DFT results

Mn3VTe8 in R-3m / r2SCAN+rVV10 / Mn spin moment magnitude (with SOC) 3.61 μB / V spin moment magnitude (with SOC) 1.87 μB / Te spin moment magnitude (with SOC) 0.18 μB / total spin magnetic moment with spin-orbit coupling 11.12 μB per formula unit
SnxW1−xS2 (x = 0.952) in P-3m1, no. 164, random mixed crystal / HSE06 / calculated bandgap energy 1.19 eV
Fe0.75Mn0.25Pt in P4/mmm, random alloy / r2SCAN (remark: One of its two starts of the spins gave no result, and may have been far lower, so its energies are only upper limits) / E_mix 40.0 meV atom⁻¹ / regular solution parameter Ω 0.426 eV per shared site / net spin magnetic moment per atom 1.90 Bohr magnetons per atom / volumetric mass density 14.66 g/cm³ / volume in excess of the Vegard's law prediction 0.7 %
cubic Hf3N4 in I-43d, no. 220, point defect H_i / r2SCAN with HSE06 band edges / (+1/0) defect level above the top of the valence band 1.94 eV / (+1/0) defect level below the bottom of the conduction band 0.00 eV
CdGe(As1−xPx)2 (x = 0.625) in I-42d, no. 122, random mixed crystal / r2SCAN+rVV10 / average Cd–As bond length 2.63 Å / average Cd–P bond length 2.56 Å / average Ge–As bond length 2.42 Å / average Ge–P bond length 2.34 Å
Li2SrGeS4 in I-42m, no. 121, point defect V_Li / DD-RSH-CAM (remark: further charges may be stable) / (+3/+1) defect level above the top of the valence band 0.46 eV / (+3/+1) defect level below the bottom of the conduction band 3.67 eV / (+1/-1) defect level above the top of the valence band 0.94 eV / (+1/-1) defect level below the bottom of the conduction band 3.19 eV
Sr3Sn2O7 (110) in I4/mmm, no. 139, a half layer of O termination above Sr3Sn2O3, from the bulk band edges / HSE06 / electron affinity 3.20 eV
PdPtS4 in C2/m, no. 12 / HSE06 / calculated band gap of the monolayer 1.85 eV
LuBi3O6 in R-3, no. 148, hole self-trapping / r2SCAN / polaron stabilization energy 0.44 eV / height of the level above the top of the valence band 1.21 eV / lattice deformation energy 0.77 eV
Gd2V2O7 in Fd-3m, (331) surface, ending in O over O and Gd3VO4 / r2SCAN / work function Φ 4.02 eV
cubic ZnIn2S4 in Fd-3m, Al on Zn's site, in the growth that favours it most / r2SCAN with HSE06 band edges / defect formation energy E^f for a mid-gap Fermi level -0.42 eV
K2ZrSi3O9 in P6_3/m, no. 176, point defect Al_Si / r2SCAN with HSE06 band edges (remark: further charges may be stable) / zero-phonon line for electron capture in charge state 0 4.79 eV / reorganization energy for electron capture by the q = 0 defect 1.73 eV / mean phonon energy ħω for electron capture at q = 0 61 meV / lower bound on the Huang–Rhys factor S for electron capture in charge state 0 28.2 / classical barrier for nonradiative electron capture in the 0 charge state 1.35 eV / PL peak position for radiative electron capture by the 0 charge state 3.05 eV
Mg5ZnO6 (131) in C2/m, no. 12, Mg5ZnO6 termination above Mg5ZnO6, from the bulk band edges / r2SCAN / ionization potential (IP) 5.16 eV
3R-MoTe2, point defect N_Te, site 3a at 0 0 0.25 / r2SCAN+rVV10 with HSE06 band edges / unpaired electron number in the q = 0 state 1 / unpaired electron number in the q = -1 state 0.00
In3GaSb4 in P-43m, (210) surface, ending in half a plane of InGa over Sb / r2SCAN+rVV10 / Δz of surface In (positive away from the slab center) -0.83 Å / Δz of surface Ga (positive away from the slab center) -1.27 Å
Co0.233Ru0.767Ga in Pm-3m, random alloy / r2SCAN / average Co–Ga bond length 2.56 Å / average Ru–Ga bond length 2.58 Å
LiVI4 in P-1, no. 2 / r2SCAN+U+rVV10 / vanadium site moment 2.05 μB
BiAsO4 in P21/c, Pb on Bi's site, in the growth that favours it most / r2SCAN with HSE06 band edges (remark: further charges may be stable) / formation energy at the VBM for charge state -1 2.61 eV
MgAs2 in I4122, Mg vacancy / r2SCAN with HSE06 band edges (remark: further charges may be stable) / zero-phonon line for electron capture in charge state -1 0.77 eV / reorganization energy for electron capture by the q = -1 defect 0.13 eV / PL peak position for radiative electron capture by the -1 charge state 0.64 eV / PL FWHM (300 K, electron capture, initial charge -1) 0.19 eV
TaRuSb in F-43m, interstitial H / DD-RSH-CAM / (+1/0) defect level above the top of the valence band 1.11 eV / (+1/0) defect level below the bottom of the conduction band 0.00 eV
LaYZn2As2O2 in P4mm, As vacancy, site 1a at 0 0 0.46 / HSE06 / (-2/-3) defect level above the top of the valence band 1.43 eV / (-2/-3) defect level below the bottom of the conduction band 0.14 eV
ordered CdTe0.5Se0.5 (11-20) in R3m, no. 160, Cd2TeSe termination above Cd2TeSe / r2SCAN+rVV10 / mean tensile surface stress (τ11 + τ22)/2 0.4 N/m
Nb2SiTe4 in P2_1/c, no. 14 / HSE06 / calculated band gap of the monolayer 0.85 eV
2H-MoS2 in P63/mmc, F on S's site next to a vacancy of S / r2SCAN (remark: F_S–v_S(+1) has its parts in two layers) / lowest energy found at a separation of 4.44 Å relative to the nearest-neighbor pair (charge state +1) 0.08 eV / lowest energy found at a separation of 4.77 Å relative to the nearest-neighbor pair (charge state +1) 0.02 eV
CaAg (110) in Cmcm, no. 63, Ag termination above Ca / r2SCAN / Δz of surface Ag (positive away from the slab center) -0.23 Å
LiNbO2 (01-111) in R3m, no. 160, O termination above Nb, from the bulk band edges / HSE06 / ionization potential (IP) 3.53 eV
α-GaN, (Al_Ga + Cd_Ga) complex / HSE06 / binding energy (energy cost of separating the pair) for Fermi energy at the valence band edge 0.05 eV / binding energy (energy cost of separating the pair) for Fermi energy at mid-gap 0.06 eV / binding energy (energy cost of separating the pair) for Fermi energy at the conduction band edge 0.06 eV / binding energy (energy cost of separating the pair) for neutral pair from neutral constituents 0.05 eV
ordered Hg0.5Cd0.5S (01-18) in R3m, no. 160, CdS (out of HgCdS2) termination above HgCdS2 and, on the other side, HgS (out of HgCdS2) termination above HgCdS2 / r2SCAN+rVV10 / average surface energy 0.52 J/m^2 / average isotropic surface stress (positive = tensile) 0.2 N/m
ZrS3 (130) in Cmcm, no. 63, S termination above S (out of ZrS), Zr (out of ZrS), S and S, from the bulk band edges / r2SCAN+rVV10 / electron affinity 4.62 eV
Sc2HfP3 (131) in C2/m, no. 12, Sc2HfP3 termination above Sc2HfP3 / r2SCAN / Δz of surface P (positive away from the slab center) 0.10 Å / Δz of surface Sc (positive away from the slab center) -0.12 Å / Δz of surface Hf (positive away from the slab center) -0.20 Å
Cu3GeO2(PO4)2 in P2_1/m, no. 11, point defect V_Cu (q = 0), site 2a at 0 0 0, Cu-rich / r2SCAN / E_form 3.98 eV
Sb2S3 (100) in C2/m, no. 12, S termination above SbS / r2SCAN+rVV10 / surface energy γ 0.13 J/m^2